Calculated properties

Formula	Symmetry	Case	Method	Remark	Result
(101) surface of α-cristobalite SiO2 with 4.9 NH2 groups per nm²	-	band of the N-H stretch of weakly hydrogen-bonded NH2 bonded to Hf and Si (the higher in wavenumber of 2 such; one mode per cell) at the reacting site after the step N-H* + Hf(NEtMe)4 → N-Hf(NEtMe)3* + HNEtMe, 1.6 nm² supercell	r²SCAN+rVV10	such values missed their lab check in r2SCAN+rVV10; one of several forms of this termination; the product may have lower forms	harmonic wavenumber 3447 cm-1; harmonic wavenumber with D in place of H 2527 cm-1
InGaZnO4	P2/m	Li on Zn's site next to Mg on Zn's site, Ga and Zn ordered in rows, charge +1, spin 1, about Cs symmetry, nucleus: Ga with 5 O at 1.87 to 2.12 Å, 1.92 Å from the atom with the most spin, mean of 2 alike	PBEsol on HSE06 geometries	the isotropic part lacks core polarization	isotropic ⁶⁹Ga hyperfine coupling a -34.4 MHz; axial ⁶⁹Ga hyperfine coupling b (A∥ = a + 2b) -0.49 MHz
conversion of the ring species cyclo[C(CH2O)CHCHCHCH]* to cyclo[C(CH2)CHCHCHCH]* with release of O* onto Rh(100)	-	-	r²SCAN+rVV10//rev-vdW-DF2	not checked against measurements	reaction energy (each species adsorbed separately) -0.39 eV
clean Si-Co-Si trilayer-terminated CoSi2(111)	-	surface Si atom (bonded to 3 Co and 3 Si, and to C of the adsorbate; level with the adsorbate-free surface's top heavy atom; one of 2 alike) beside reacted InMe3 (split into CH3In (on Co and Si), CH3 (on Co and Si) and CH3 (on Si)), adsorption density 0.91 nm⁻²	PBEsol ΔSCF on r²SCAN+rVV10 geometries	its lab check passed, but had no case like this; other products may be lower	core-level Si 2p3/2 binding energy (from the Fermi level, calibrated to one measured line) 99.28 eV; core-level Si 2p3/2 binding-energy shift (relative to the substrate's own line) -0.30 eV
diamond cubic Si	Fd-3m	S on Si's site next to Sn on Si's site, charge +1, spin 1/2, about C3v symmetry, nucleus: Si with 4 Si at 2.35 to 2.36 Å, 3.86 Å from the atom with the most spin, mean of 3 alike	PBEsol on HSE06 geometries	probably depends on the cell's size; the isotropic part lacks core polarization	isotropic ²⁹Si hyperfine coupling a -5.17 MHz; axial ²⁹Si hyperfine coupling b (A∥ = a + 2b) -0.48 MHz
In-Ga-Zn oxide (amorphous, 1:3:2 metal atomic ratio)	-	Zn atom (bonded to 4 O; 3.84 Å from the defect) at an O vacancy holding one H (charge +1; as H on metal; the missing O was bonded to 2 Ga and 2 Zn; nearest metals Zn at 1.7 Å, Ga at 1.9 Å, Ga at 2.3 Å, Zn at 2.4 Å and Ga at 3.4 Å)	DFT (r2SCAN)	not checked against measurements; a learned potential made the glass; without the cell's charged background, about 0.2 eV higher per unit of positive charge; with the core hole its sign may differ	initial-state Zn 1s binding-energy shift (relative to its element's mean in the defect-free film) 0.15 eV; initial-state Zn 1s binding-energy shift (relative to the same atom without the defect) -0.10 eV
amorphous indium gallium oxide with an atomic In:Ga ratio of 1:5	-	O atom (bonded to 3 Ga; 3.65 Å from the defect) at interstitial H (charge +1; as a hydroxyl; nearest metals Ga at 2.4 Å, Ga at 2.5 Å, In at 2.5 Å, Ga at 2.7 Å and Ga at 3.3 Å)	HSE06 on r²SCAN geometries	such values missed their lab check; a learned potential made the glass	quadrupole coupling C_Q of ¹⁷O 5.15 MHz
In-Ga-Zn oxide (amorphous, 3:1:2 metal atomic ratio)	-	O atom (bonded to 1 In, 1 Ga and 1 Zn; to 1 In, 1 Ga and 2 Zn without the defect; 2.65 Å from the defect) at two interstitial H from a split H2 (charge 0; as one H on metal and a hydroxyl; the metals nearest to either H are Zn at 1.6 Å, Zn at 1.9 Å, Ga at 2.3 Å, Zn at 2.5 Å and In at 2.7 Å)	DFT (r2SCAN)	such values missed their lab check; a learned potential made the glass; includes a lasting rearrangement of the glass	quadrupole coupling C_Q of ¹⁷O 5.21 MHz; field-gradient asymmetry η 0.64
the reaction AlCl3* → AlCl2* + Cl* on Al/Co-terminated CoAl(110) precovered with 3.3 CH2CHCH2 per nm²	-	0.91 nm² cell	r²SCAN+rVV10//rev-vdW-DF2	the same calculation in rev-vdW-DF2 missed its lab check on clean surfaces' barriers; the barrier may be too high, as the path starts above the reactants' lowest state; the saddle has no imaginary mode on a rigid slab; the layer rearranges into a higher form than its reference, and a lower one may exist; the slab's lower magnetic state isn't used	activation barrier from the adsorbed reactant 0.66 eV; energy of the transition state relative to the gas-phase reactant -2.03 eV
Si–O bond cleavage in SiF3-OSiH3 (a cluster model of SiO2) by F⁻ in aqueous solution	-	no additional explicit waters, 1 M etchant, associative pathway	LC-ωPBE-D3(BJ)/SMD//B3LYP-D4	this method missed its lab check; no saddle was found, so a constrained structure stands in for it; with so few waters the separated reactants lie too high, so the etchant seems too reactive	Gibbs energy of the second transition state relative to the separated reactants (Si-O breaks, 25 °C) 46.6 kJ/mol
anatase TiO2(001), initially bare, in which S has replaced 5.5 O nm⁻²	-	surface unit cell of 1.28 nm²	r²SCAN+rVV10	from a provisional projection; the starting surface has a lower form	mean ICOHP of the intact back bonds to O before the modification (surface Ti bonded to 2 S of the added atoms) -4.18 eV; mean ICOHP of the intact back bonds to O after the modification (surface Ti bonded to 2 S of the added atoms) -4.11 eV
amorphous In-Ga-Zn oxide (In:Ga:Zn = 2:1:3)	-	O atom (bonded to 1 In, 1 Ga and 1 Zn; 3.95 Å from the defect) at an O vacancy holding one H (charge -1; as H on metal; the missing O was bonded to 2 In and 2 Zn; nearest metals In at 2.2 Å, In at 2.3 Å, Zn at 2.4 Å, Ga at 2.9 Å and Zn at 3.0 Å)	LAK on r²SCAN geometries	such values missed their lab check; a learned potential made the glass; it may ionize in a larger cell; metals trap two of the electrons, and in HSE06 such forms are almost never as stable as charge +1	quadrupole coupling C_Q of ¹⁷O 4.30 MHz
atomic P adsorbed on Al-terminated Ni2Al3(10-11)	-	-	r²SCAN+rVV10//rev-vdW-DF2	the same calculation in rev-vdW-DF2 missed its lab check	formation energy (against PH3(g) and H2(g)) -2.25 eV
[Pt(C2H3N3)(OH)4(H2O)] species in an aqueous medium	-	octahedral, singlet, ligand bound by 1 ring N, protonated at ring N; ligand, in any protonation state: 1,2,4-triazole	ωB97M-V/SMD//B3LYP-D4 with 12 explicit outer waters	-	total intrinsic atomic orbital charge on the outer waters -0.27 e
In-Ga-Zn oxide (amorphous, 1:4:1 metal atomic ratio)	-	O atom (neighbours Ga at 1.81 Å (which has 4 O), Zn at 2.03 Å (4 O), In at 2.12 Å (6 O)), undefected host, quenched structure no. 6, broadening width 1 eV, energies corrected to reproduce the experimental peak in ZnO	r²SCAN with half a core hole	not checked against measurements; a learned potential made the glass	peak cross-section of the O K-edge absorption (1st of 3 peaks) 1.27 Mb; peak cross-section of the O K-edge absorption (2nd of 3 peaks) 0.88 Mb; peak cross-section of the O K-edge absorption (3rd of 3 peaks) 0.74 Mb
hydroxylated wurtzite ZnO(10-10), with 3.0 terminal OH, 3.0 bridging OH and 3.0 H2O per nm²	-	In atom (in C2H6In; bonded to 2 C, and to 2 O of the surface) of the adsorbed product of the step O-H* + InMe3 → O-InMe2* + CH4, coverage 0.75 per nm²	PBEsol ΔSCF on r²SCAN+rVV10 geometries	its lab check passed, but had no case like this; its calibration, in a metal, may not carry over; the product may have lower forms	core-level In 3d5/2 binding energy (from the vacuum level of the adsorbate-free surface, calibrated to one measured line) 449.30 eV
diffusion of the interstitial O along the coincidence interface of C54 TiSi2(001) with Si-terminated 3C-SiC(111)	-	matched at 3:7 surface cells, rotated by 10.7°, SiC strained by 1.6% and 1%, with a the shortest axis and c the longest	DFT (r2SCAN)	this method missed its lab check; an idealized interface	migration barrier (along [110]) 1.81 eV; migration barrier (in the plane, perpendicular to [110]) 1.81 eV; migration barrier in the easiest direction minus the bulk's 1.35 eV; migration barrier in the easiest direction minus the bulk's, plus the segregation energy -1.11 eV
tetragonal O3SrTi	I4/mcm	Mo incorporated on the Ti sublattice, total magnetic moment 2 μB for q = 0 and 3 μB for q = -1	HISS	depends on the cell's size; may include a distortion of the host itself; such values missed their lab check	relaxation energy (charge 0, from the geometry of charge -1) 0.95 eV; Huang Rhys factor (charge 0, from the geometry of charge -1) 20; effective phonon energy (charge 0, along the 0/-1 configuration coordinate) 39 meV; relaxation energy (charge -1, from the geometry of charge 0) 0.90 eV; Huang Rhys factor (charge -1, from the geometry of charge 0) 18; effective phonon energy (charge -1, along the 0/-1 configuration coordinate) 39 meV
CHOH on Mo(321) precovered with 1.2 ethylbenzene molecules per nm²	-	1.67 nm² cell, PhEt: ethylbenzene	optB88-vdW//rev-vdW-DF2	the same calculation in rev-vdW-DF2 missed its lab check on clean surfaces; the clean surface's cell may differ in width	change in adsorption energy from the clean surface (positive if weaker) -0.07 eV
interstitial O2 in amorphous InGaZnO_x (In:Ga:Zn = 3:1:1)	-	at a void-edge site hosting molecular O2 (S = 1) at q = 0, neither O coordinated to a metal, EF = EC, O2 gas reference	HISS	a learned potential made the glass; not checked against measurements, and a related check on crystals missed; without dispersion; one site in one model; includes a lasting rearrangement of the glass	formation energy (charge -2) -0.82 eV
a-HfO2/a-InGaZn4O7 stack	-	In atom (bonded to 4 O at 2.15 to 2.28 Å; 1.9 Å from the defect's centre; 4.1 Å into the amorphous InGaZn4O7 from the interface) at an O vacancy (charge 0; 5.5 Å into the amorphous InGaZn4O7 from the interface) in a stack	hybrid DFT (HSE06)	one small model of the interface	intrinsic-atomic-orbital (IAO) charge of In (ground state) 0.51 e
Ru(0001) + 1/4 ML O (hcp hollows, 2×2)	-	band of the skeletal bend at N bonded to two C and two Ru (mixed with the rock of CH3 bonded to N; symmetric Ru-N stretch of N bonded to two C and two Ru; the highest in wavenumber of 3 such; one mode per cell) at the reacting site after the step Ti(NMe2)4 → Ti(NMe2)3* + NMe2*, 1.0 nm² supercell	r²SCAN+rVV10	such values missed their lab check in r2SCAN+rVV10; the product may have lower forms	harmonic wavenumber 526 cm-1; harmonic wavenumber with D in place of H 450 cm-1
MgO	-	defect pair of Ga incorporated on the Mg sublattice and N incorporated on the O sublattice, charge -1, spin 1/2, about C4v symmetry, nucleus: Ga with 1 N at 1.90 Å and 4 O at 2.22 Å, part of the defect and with the most spin	DD-PBE0 on HSE06 geometries	this charge is never the stable one; the isotropic part lacks core polarization	isotropic ⁶⁹Ga hyperfine coupling a 6527 MHz; axial ⁶⁹Ga hyperfine coupling b (A∥ = a + 2b) 52.0 MHz
the gas-phase abstraction Pt(CH3)2(cod) + NH2 → Pt(cyclo[CH2CH2CHCHCH2CHCHCH])(CH3)2 + NH3	-	cod: 1,5-cyclooctadiene	ωB97M-V//ωB97X-D3(BJ)	this method missed its lab check on transition metals' reaction enthalpies	reaction enthalpy at 298 K -73.3 kJ/mol; Gibbs energy of reaction at 100 °C and 1 bar -78.4 kJ/mol; Gibbs energy of reaction at 200 °C and 1 bar -79.7 kJ/mol; Gibbs energy of reaction at 300 °C and 1 bar -81.1 kJ/mol; Gibbs energy of reaction at 400 °C and 1 bar -82.6 kJ/mol
Ge(111), with one H on each top Ge atom	-	etch step (*Ge)GeH3 + *Ge-H → *Ge + *Ge + GeH4(g) (GeH4 leaving, with a neighbour's H; once the site has reacted with 2 H2), 1.25 nm² cell	rev-vdW-DF2//r²SCAN+rVV10	r2SCAN+rVV10 missed its lab check on desorption; may include the relief of strain in an etched pit	reaction energy (to the separated products) 0.58 eV; desorption energy of the gaseous product 0.21 eV
ZrSiO4	I41/amd	P on Si's site, charge 0, spin 1/2, about Cs symmetry, nucleus: O with 1 Si at 1.61 Å and 2 Zr at 2.19 Å, 2.19 Å from the atom with the most spin	PBEsol on HSE06 geometries	this charge is never the stable one; not a gapped ground state in this method	isotropic ¹⁷O hyperfine coupling a 5.21 MHz; axial ¹⁷O hyperfine coupling b (A∥ = a + 2b) -0.73 MHz; net spin on the atom (in its Voronoi cell) 0.024 electrons
TaN(001)–amorphous HfO2–TaN(001) junction with O added at an areal density of 4.8 nm⁻²	-	O atom (bonded to 1 Ta at 2.10 Å and 3 Hf at 2.12 to 2.34 Å; 2.6 Å from the defect's centre; 2.0 Å into the amorphous HfO2 from the electrode's outer plane) at an O vacancy (2.0 Å into the amorphous HfO2 from the electrode's outer plane) in a stack	DFT (r2SCAN)	one small model of the interface; the stack has a lower, rebuilt form; includes a wider rearrangement of the stack; atoms move off their sites	Bader charge of O (ground state) -1.37 e; gain of electrons on the atom with a core hole (in the bands within about 1 eV of the Fermi level) -0.01
cubic O3Sc2	Ia-3	Er incorporated on the Sc sublattice, Wyckoff 24d, CN = 6 (O), d_avg = 2.12 Å	hybrid DFT (HSE06)	this charge state isn't settled	distance from the Er atom to its nearest neighbour, O (charge +2) 2.15 Å; displacement of the Er atom from the lattice site (charge +2) 0.18 Å
Al3Ta	I4/mmm	D022 structure, uniaxial tension along [100] at a constant hydrostatic pressure of 8 GPa, all other stress components relaxed, stress and strain measured from the hydrostatic state	DFT (r2SCAN)	not checked against measurements; approximate; only a few wavevectors were tested	true stress at the first instability (by a soft phonon) 26.4 GPa; engineering tensile strain at the first instability 13.5 %
In-Ga-Zn oxide (amorphous, 5:1:3 metal atomic ratio)	-	O atom (bonded to 2 In and 2 Zn; 2.99 Å from the defect) at an O vacancy with one H 3.0 Å away (charge -1; as H on metal; the missing O was bonded to 1 Ga and 2 Zn; the metals nearest to the vacant site are Ga at 1.6 Å, Zn at 1.7 Å, Zn at 2.0 Å, Zn at 3.0 Å and Zn at 3.2 Å)	LAK on r²SCAN geometries	such values missed their lab check; a learned potential made the glass; it may ionize in a larger cell; metals trap two of the electrons, and in HSE06 such forms are almost never as stable as charge +1	quadrupole coupling C_Q of ¹⁷O 1.39 MHz
hydroxylated alpha-phase Al2O3 (0001) with 15.3 × 10¹⁴ bridging OH groups per cm²	-	Ti atom (in ClTi; bonded to Cl, and to 3 O of the surface) of the adsorbed product of the step O-H* + (O)2TiCl2* → (O)3TiCl* + HCl (earlier: TiCl4 binds at O-H and loses Cl as HCl, then the grafted group loses Cl as HCl to another O-H), adsorption density 0.73 nm⁻²	HSE06 ΔSCF on r²SCAN+rVV10 geometries	not checked against measurements; the product may have lower forms; less sure, as electrons probably drifted into a level that the hole pulls down; less sure for a transition metal in a compound	core-level Ti 2p3/2 binding-energy shift (relative to Ti bonded to 4 Cl in gaseous TiCl4) -3.59 eV
amorphous indium gallium oxide with an atomic In:Ga ratio of 3:1	-	O atom (bonded to 2 In and 1 Ga; 2.92 Å from the defect) at an O vacancy holding two H (charge +2; as one H on metal and a hydroxyl; the missing O was bonded to 3 In and 1 Ga; nearest metals Ga at 2.0 Å, In at 2.1 Å, In at 2.2 Å, In at 2.4 Å and In at 3.6 Å)	DFT (r2SCAN)	such values missed their lab check; a learned potential made the glass	quadrupole coupling C_Q of ¹⁷O 4.79 MHz; field-gradient asymmetry η 0.38